Calculated properties

Al2Ga3N5 (Imm2) by PET-OMAD-S (machine-learned potential) → elastic Debye temperature 680.7 K
Lu2O2Te (P-3m1), -0.5% biaxial strain in the (10-10) plane by DFT-HSE06 → calculated band gap 1.0 eV